Calculated properties

PBEsol run on CuNi₄La in F-43m, no. 216 finished: softest optical mode frequency at q = 0 (negative if unstable) = 89.43 cm-1
PBEsol run on ordered Ba₀.₅Ca₀.₅CuZn in P-3m1, no. 164 finished: softest optical mode frequency at q = 0 (negative if unstable) = 59.86 cm-1